BiSF in Pnma, orthorhombic, 2D sheet, N = 2 layers by rVV10 -> electron affinity 4.2 eV
ordered In$_{0.8}$Ga$_{0.2}$As(1 0 0) slab in I-4m2, tetragonal, 6.4 Å thick film by r2SCAN meta-GGA -> electron affinity 4.5 eV
PbS$_2$(0 0 1) slab in Pnnm, orthorhombic, 10.9 Å thick film by r2SCAN meta-GGA -> electron affinity 3.8 eV
Ge4SeTe3 in P2/c, (110) surface, 10.4 Å film by HSE06 hybrid DFT (remark: doubtful: the cells may differ in a second way, such as a distortion that only some of them made, so their differences needn't come from the stated change) -> electron affinity 3.5 eV
Hf$_2$Zr$_3$Se$_7$Te$_3$ in Cm, monoclinic, 2D sheet, 1 monolayer by v2-sregTM -> electron affinity 5.0 eV
NaCNS(0 1 0) slab in Pnma, orthorhombic, 10.0 Å thick film by GGA-PBEsol -> electron affinity 1.6 eV
Ga2SeS in R3m, sheet, 2 layers by r2SCAN+D3(BJ) (remark: doubtful) -> electron affinity 3.6 eV
WMoSSe$_3$, neutral V$_\text{Se}$ (site 2 of 3) in a sheet, 36 atoms/cell by optB88-vdW (remark: doubtful) -> electron affinity 4.7 eV